[TASK] C-for-Si substitution in the near-interface region of the SiO₂/4H-SiC(112̄0) stack, layer: amorphous SiO₂, distance from interface 2: 2.1 Å, bonded atoms: 4 O (remark: one site in one model; shallow levels aren't counted; includes a wider rearrangement of the stack; its rebonding leaves an atom further out short of a bond; involves a charge that breaks a bond of the interface's own; its depth differs with its charge): lowest-formation-energy charge state with the Fermi level at the valence band edge of 4H-SiC = 2 e, most stable charge state when E_F lies at the CBM of 4H-SiC = -2 e
[r2SCAN+rVV10 on rev-vdW-DF2 geometries] pristine (111) facet of Pt, ordered monolayer of the phosphonic acid C18H39O3P (R-PO(OH)2 → RPO3H* + ½ H2, R = octadecyl), 3.75 molecules per square nanometre, with 1 in the computational cell (remark: this kind of calculation missed its lab check; such changes were mostly too negative): work function change upon coating = -1.74 eV
[optB88-vdW//rev-vdW-DF2] decomposition of surface-bound SiH₃SiHSiH₃ to surface-bound SiH₃SiH and SiH₃ on silicon-terminated Mo₅Si₃(110) (remark: the same calculation in rev-vdW-DF2 missed its lab check): forward activation barrier from the adsorbed reactant = 0.37 eV
[HSE06 at r2SCAN's lattice] zirconium orthosilicate (space group I4₁/amd, tetragonal), nearest-neighbor P(Si)–P(Si) pair, charge 0, Cs symmetry, local vibrational mode: the only one (remark: its lab check passed, but had no case like this; the structure may be metastable in r2SCAN; may lie within the host's longitudinal optical band): ν_harm = 1134 1/cm
[DFT (r2SCAN)] amorphous 1:3:2 indium-gallium-zinc oxide, In atom (bonded to 6 O; 3.61 Å from the defect) at interstitial H (charge -1; as a hydroxyl; nearest metals Zn at 2.3 Å, Zn at 2.4 Å, Ga at 2.6 Å, In at 2.6 Å and In at 3.0 Å) (remark: not checked against measurements; a learned potential made the glass; metals trap two of the electrons, and in HSE06 such forms are almost never as stable as charge +1; without the cell's charged background, about 0.2 eV higher per unit of positive charge; with the core hole its sign may differ): In 1s BE shift (initial state only) vs. mean In BE of the defect-free film = -0.31 eV, initial-state ΔBE(In 1s) vs. the same atom without the defect = 0.00 eV
[r2SCAN+rVV10] H-passivated InN(0001), except at the reaction site, reaction N2H4(g) + CH3* → N2H3* + CH4(g) (exchange with a surface group; the molecule's H atom bonds to the surface group's C atom, and the rest of the molecule stays on the surface) at a surface In atom, 0.75 ML H coverage, H on an adjacent In, 1.30 nm² surface cell: d(H–C) at the TS (bond formed) = 1.33 Å, R(N-H) in the transition-state geometry, bond broken = 1.47 Å, R(In-C) in the transition-state geometry, bond broken = 2.39 Å, lower bound on the imaginary vibrational wavenumber of the transition state = 1175 1/cm
[DFT-PBEsol] Gd,Ge-codoped polar orthorhombic (Pca2_1) Hf₀.₅Zr₀.₅O₂ with Gd on 6.25% and Ge on 3.12% of the cation sites and compensating vacancies on 1.56% of the O sites, 0 GPa, Zr₁₅Hf₁₄Gd₂GeO₆₃ quasirandom supercell, single configuration (remark: not checked against measurements): bulk modulus (Voigt–Reuss–Hill average) = 191 GPa, Hill average of the shear modulus, μ_H = 86 GPa
[r2SCAN+rVV10] free-standing (001) slab of polar orthorhombic (Pca21) ZrO₂ with 6 cation layers, polar axis c, 1×2 cell, with 2 × (OH⁻ added on the positive face and H⁺ added on the negative face), doped with 1 N for O and 1 F for O per 53 Å² cell, dopants in the outermost cation layer at the polarization's positive face (remark: not checked against measurements; includes a lasting rearrangement of the host; sensitive to the arrangement of H): doping-induced shift of the vacuum level at the positive polar face relative to that at the negative polar face = -0.50 eV
[transition-state theory on HSE06-D3(BJ)//r2SCAN+rVV10 with a ωB97M-V cluster correction] amorphous SiO₂ with 4.1 × 10¹⁴ OH groups/cm², reaction O-H* + O-B(NMe2)2* → (O)2B(NMe2)* + HNMe2 (later ligand exchange; following O-H* + B(NMe2)3 → O-B(NMe2)2* + HNMe2; the grafted B is bonded to one O of the surface), lateral cell size 1.45 nm² (remark: r2SCAN+rVV10 missed its lab check on barriers; one patch of a glass that a learned potential made): base-10 logarithm of the rate constant in s⁻¹ for crossing the activation barrier at 100 °C = 3.9, base-10 logarithm of the rate constant in s⁻¹ for crossing the activation barrier at 200 °C = 5.8, base-10 logarithm of the rate constant in s⁻¹ for crossing the activation barrier at 300 °C = 7.0, base-10 logarithm of the rate constant in s⁻¹ for crossing the activation barrier at 400 °C = 7.8
[collision-limit rate theory on ωB97M-V//ωB97X-D3(BJ)] the gas-phase protolysis Rh(hfac)(CO)2 + H2O2 → Rh(OOH)(CO)2 + Hhfac, Hhfac: hexafluoroacetylacetone (enol), hfac: hexafluoroacetylacetonate (remark: this method missed its lab check on rates; no saddle was found, and the real rate may be far lower; a second search found a slower path, over a saddle): upper bound on log10(reaction probability per collision) at 100 °C (high-pressure limit) = -13.0, upper bound on log10(reaction probability per collision) at 200 °C (high-pressure limit) = -9.8, upper bound on log10(reaction probability per collision) at 300 °C (high-pressure limit) = -7.8, upper bound on log10(reaction probability per collision) at 400 °C (high-pressure limit) = -6.4
[PBEsol on HSE06 geometries] A-lanthana, nearest-neighbor Zr(La)–V(O) pair, O site, CN = 4 (La), d_avg = 2.39 Å, ~C_3v, Q = +2, S = 1/2: sum of La atomic spin populations = 0.64 electrons, sum of O atomic spin populations = 0.29 electrons, sum of Zr atomic spin populations = 0.07 electrons
[r2SCAN ΔSCF] amorphous In-Zn mixed oxide with a molar In-to-Zn ratio of 2:1, O atom (neighbours Zn at 1.94 Å (which has 4 O), In at 2.09 Å (6 O), In at 2.27 Å (6 O), In at 2.30 Å (6 O)), sample 3, generated by quenching, no defect introduced (remark: not checked against measurements; a learned potential made the glass): O 1s BE shift vs. mean O BE of the defect-free film = -0.09 eV